C24H28F10N2O6 in P-1
functional: HSE06
theoretical E_g (direct): 4.53 eV
theoretical band gap including spin-orbit coupling: 4.48 eV

K₂SnGeCl₆ in R3
functional: HSE06
theoretical E_g (direct): 3.11 eV
theoretical band gap including spin-orbit coupling: 2.95 eV
theoretical minimum vertical band gap in the presence of SOC: 2.95 eV

Li2PtTeO6 in Pnn2
functional: r²SCAN
theoretical E_g (direct): 2.19 eV
theoretical band gap including spin-orbit coupling: 2.19 eV

C₁₃H₁₄N₂O₅S in P1̄
functional: HSE06
theoretical E_g (direct): 3.39 eV
theoretical band gap including spin-orbit coupling: 3.37 eV